compound & space group & case & method & remark & result & measured \\
\hline
marcasite-type OsP$_{2}$ (010) & Pnnm & 11.8 Å thick & HSE & - & computed E$_{g}$ 1.26 eV & bulk OsP2 (Pnnm): optical gap = 1.2 eV (ceramic, 298 K, diffuse reflectance) \\
Li2AgCd & F-43m & (100) surface, 11.4 Å film & rev-vdW-DF2 & doubtful: it includes the strain energy of another functional's geometry & surface energy per unit area 0.84 J m-2 & - \\
ScInAlN3 & P3m1 & Sn substituting for In, 1 in 4 & DFT-LDA & - & lattice parameter a 3.089 angstrom; lattice parameter c 7.592 angstrom; average bond length at the dopant site (6 nearest neighbors) 2.217 angstrom; ΔV$_{atom}$/V$_{atom}$ -0.094 % & - \\
PdNi2 & P-3m1 & (10-10) surface, 4.6 Å film & GGA-PBE & - & work function φ 4.81 eV & - \\
W & Pm-3n & (111) surface, 6.9 Å film & spline MEAM (force field) & - & surface energy per unit area 3.19 J m-2 & W (Im-3m): mean surface energy = 2.9 J/m² (crystal-vapour) \\
In$_{2}$BiP & P4mm & - & r²SCAN+D3(BJ) & - & computed E$_{g}$ 0.00 eV & - \\
In3P2Sb & P3m1 & (11-20) surface, 6.5 Å film & DFT-LDA & - & computed direct band gap 0.513 eV & - \\
MoTe2 & P21/m & sheet, 1 layer & PET-OMat-S (machine-learned potential) & doubtful: it includes the strain energy of another functional's geometry & formation energy -0.26 eV per atom & - \\